DFT results

1. methylated amorphous SiO2 (a model of SiOCH), with 2.8 Si-CH3 and 1.4 OH per nm², carrying the product of C-H* + RuO4 → C-(RuO4·H)*, reaction RuO2(OH)(μ-O)* + H2 → RuHO(OH)2(μ-O)*, 1.45 nm² cell: rev-vdW-DF2//r2SCAN+rVV10 (remark: not checked against measurements; one patch of a glass that a learned potential made; the slab may have a lower form) barrier height measured from the adsorbed state 1.13 eV, saddle-point energy relative to the isolated reactants 1.08 eV, ΔE, separated reactants → adsorbed products -0.67 eV
2. Si(100)-(2×1) with H-Si-Si-H surface dimers (one H per dimer atom), reaction MoO2Br2 → MoO2Br* + Br* (opening one of the surface's Si-Si bonds), in-plane cell area 1.18 nm²: HSE06-D3(BJ)//r2SCAN+rVV10 (remark: r2SCAN+rVV10 missed its lab check on barriers; a lower path may exist) barrier height measured from the adsorbed state 1.78 eV, saddle-point energy relative to the isolated reactants 1.07 eV